Q: What does DFT-r2SCAN give for N at a vacancy of Cu near Cu on Al's site in CuAl (C2/m) (replacing one 4i Al atom whose nearest neighbor is Cu at 2.50 Å, cell with β = 125°)?
A: The point-defect relaxation volume from a 240-site supercell calculation is -4.2 Å^3 and the shortest defect–Al distance is 1.85 angstrom.

Task: estimate the rev-vdW-DF2 result for the band of the O-H stretch of weakly hydrogen-bonded OH bonded to Si (3 modes per cell) at the reacting site before the step Mg-O-H* + HfCl4 → Mg-O-HfCl3* + HCl (earlier: MgCp2 binds at O-H and loses Cp as CpH, then H2O replaces the grafted group's Cp with OH, releasing CpH) on low-cristobalite SiO₂(101) (single-silanol coverage: 4.9 nm⁻²) (computational cell 1.6 nm² in area) (remark: not checked against measurements; other bonds also changed, which the equation doesn't show).
Answer: out-of-plane IR intensity per cell 26 km/mol

Task: estimate the DFT-r2SCAN result for an In atom (bonded to 6 O; to 5 O without the defect; 3.91 Å from the defect) at an O vacancy holding one H (charge +1; as H on metal; the missing O was bonded to 2 In and 2 Zn; nearest metals In at 1.9 Å, Zn at 2.0 Å, Zn at 2.4 Å, In at 2.6 Å and Ga at 3.5 Å) in amorphous In-Ga-Zn-O (In:Ga:Zn = 5:1:3) (remark: such values missed their lab check, which had only other elements; a learned potential made the glass).
Answer: C_Q(¹¹⁵In) 394 MHz and quadrupolar asymmetry 0.73

Q: What does DFT-r2SCAN give for Ti_Ga–Zn_Ga in monoclinic gallium sesquioxide (charge 0, on the Ga site with 6 O at 1.94 to 2.07 Å, atom: Ti with 6 O at 1.82 to 2.15 Å, part of the defect)?
A: The ground-state Bader charge of Ti is 2.34 e.